compound	symmetry	system	theory	VBM depth below vacuum [eV]
NaCdPS₄ (100) surface	I4̄, no. 82	12.8 Å thick film	DFT (LDA)	5.9